First-principles data

La2Ni3As4 (P-4m2) by r2SCAN → volume per atom 18.6 A^3/atom
BaPSb (P2_1/m, no. 11) by r2SCAN+rVV10 → volume per atom 30.5 A^3/atom
Co3Pt (C2/m, no. 12) by r2SCAN → volume per atom 12.1 A^3/atom
AgCd2F9Rb3 (P-3m1, no. 164) by r2SCAN → volume per atom 17.1 A^3/atom